DFT results

Within r²SCAN + transition-state theory with r²SCAN vibrations, trigonal Al3Ni2 (No. 164) (Ni excess of 0.2 at.%) (remark: this method missed its lab check on diffusion in compounds; leaves out a mechanism that could be faster; a lower path may exist) is found to have an in-plane (basal) diffusion activation energy Q of Al at 300 °C (net atomic transport, not tracer) of 3.36 eV, a base-10 logarithm of the in-plane (basal) diffusion coefficient of Al for net transport rather than tracer motion, in cm²/s, at 100 °C of -47.8, a base-10 logarithm of the in-plane (basal) diffusion coefficient of Al for net transport rather than tracer motion, in cm²/s, at 300 °C of -31.9, a base-10 logarithm of the in-plane (basal) diffusion coefficient of Al for net transport rather than tracer motion, in cm²/s, at 400 °C of -27.5, a basal-plane Arrhenius prefactor of the net-transport diffusivity of Al, not tracer of 0.004 cm²/s and a basal-plane activation volume ΔV* of the net-transport diffusion coefficient of Al (not the tracer coefficient) of 1.39 atomic volumes.
Within r2SCAN, interstitial oxygen in amorphous indium gallium zinc oxide (In:Ga:Zn = 3:2:1) (charge -1, with O bonded to Ga at 1.88 Å, Zn at 1.93 Å, In at 2.19 Å) (remark: a learned potential made the glass) is found to have a Bader charge on that O atom of -1.13 e.